Simulation summary

| formula | symmetry | method | nearest neighbours (Ni–F) [Å] | nearest neighbours (In–F) [Å] | nearest neighbours (Fr–F) [Å] |
|---|---|---|---|---|---|
| FrNiInF$_{6}$ | Imma, No. 74 | r2SCAN+U | 1.97 | 2.06 | 3.12 |